Simulation summary

pristine copper (111) substrate, surface Cu atom (bonded to 9 Cu, and to P of the adsorbate; 0.3 Å above the adsorbate-free surface's top heavy atom) beside intact adsorbed P(NMe2)3, adsorbed at a surface density of 1.14 × 10¹⁴ per cm² by r2SCAN on r2SCAN+rVV10 geometries → Bader charge of Cu (ground state) 0.03 e, Bader charge of Cu (with the core hole, counting its charge) 0.53 e
Mo3Si [Pm-3n], Cu on Mo's site by r2SCAN meta-GGA → Bader charge of Cu -0.06 e, magnetic moment of Cu 0 μB, relaxation volume -1.7 Å³, shortest Cu-Mo distance 2.46 Å, shortest Cu-Si distance 2.67 Å